Computed values

r2SCAN+rVV10 run on polar o-HfO₂ with 12.5% of the cations replaced by La and 3.12% of the O sites left vacant as compensation, clamped to the polar phase's (001) plane at +2% biaxial strain, in its own lowest orientation, one quasi-random Hf28La4O62 cell finished: average Bader charge of La = 2.16 e, average Bader charge of Hf = 2.72 e, average Bader charge of O = -1.37 e
r2SCAN+rVV10 run on antipolar Pbca phase of Hf₀.₅Zr₀.₅O₂ with 6.25% cation-site La and 3.12% anion-site Cl substitution, stress-free, one quasi-random Hf15Zr15La2O62Cl2 cell finished: average Bader charge of La = 2.16 e, average Bader charge of Hf = 2.72 e, average Bader charge of Zr = 2.68 e, average Bader charge of O = -1.35 e, average Bader charge of Cl = -0.70 e